Simulation summary

formula & case & theory & remark & Bader charge of the reacting Si atom at the transition state [e] & Bader charge of the reacting O atom at the transition state [e] & Bader charge of the reacting Mo atom at the transition state [e] & Bader charge of the reacting Cl atom at the transition state [e] \\
\hline
amorphous SiO$_2$ with 4.1 OH/nm² & reaction [C7H5O2]* + MoCl5 → Cl* + [C7H5O2]MoCl4 at a full inhibitor layer of benzoic acid (bound by PhCOOH + OH* → C7H5O2* + H2O; 3.4 per nm²), less one molecule per cell,, simulation cell cross-section 1.45 nm² & r2SCAN+rVV10 & one patch of a glass that a learned potential made; the slab has a lower form & 3.28 & -1.26 & 2.17 & -0.59 \\